crystal; case; method; nearest-neighbor Mn-Ni distance (shortest) [Å]; nearest-neighbor Mn-Al distance (shortest) [Å]; net Bader charge of the Mn solute atom [e]; dilation normal to the GB plane relative to the clean GB [Å]; Mn impurity moment [Bohr magnetons]
Mn substituting for Al at the Σ7 (321)[-111] symmetric tilt grain boundary in CsCl-type NiAl; 1.09 solute atoms per nm²; r²SCAN; 2.50; 2.68; 0.64; 0.01; 3.84